DFT results

1. Cd5B3O9F (Cm, #8), neutral Cd vacancy (VCd) (next to 6 O), 36-atom host supercell: DFT-HSE06 theoretical widest gap near the Fermi level 3.007 eV, theoretical gap between filled and empty levels 0.000 eV, net spin moment of the cell 2 μB, largest spin moment on one atom 0.238 μB
2. UCu5 (F-43m), neutral Cu vacancy (16-fold site), 24-atom cell, U-rich: DFT-PBEsol formation energy 1.3 eV
3. Hf5Mn4Ru(110) (P4/mmm, #123), film thickness 4.4 Å: DFT-HSE06 density of states within about 0.2 eV of the Fermi level 0.599 states/eV per atom, spin polarisation near the Fermi level -17.51 %, largest spin moment on one atom 3.923 μB
4. AuNiSb(110) (F-43m, #216), film thickness 10.6 Å: r2SCAN+rVV10 surface energy 1.2 J/m2